Calculated properties

| Crystal | System | Theory | Remark | Result |
|---|---|---|---|---|
| gaseous BMe2Ph⁻ | doublet, anion of: dimethyl(phenyl)borane | ωB97X-D3(BJ) | more diffuse functions might bind the anion more | Hirshfeld atomic charge of B 0.04 e; Hirshfeld partial charge on each Me ligand -0.19 e; Hirshfeld charge on the phenyl ligand -0.67 e; B Hirshfeld spin population 0.27; Hirshfeld spin on each CH₃ ligand 0.05; phenyl ligand spin population (Hirshfeld) 0.62 |
| gaseous BMe3(SMe2)⁻ | doublet, in loosely held pieces, anion of: (dimethyl sulfide)trimethylboron | ωB97X-D3(BJ) | the ion is at best metastable | Hirshfeld atomic charge of B -0.01 e; B Hirshfeld spin population 0.00 |